DFT results

a free-standing (101) film of 5 cation layers cut from tetragonal (P42/nmc) ZrO2, indexed on a 3.6 × 3.6 × 5.2 Å cell, with 1 H2O taken up on each face per 45 Å² cell; one-shot HSE06 on r²SCAN+rVV10 orbitals and geometries (remark: not checked against measurements; sensitive to the arrangement of H); ionisation potential shift relative to the clean slab (measured from the bulk valence band maximum, averaged over the two faces) -0.38 eV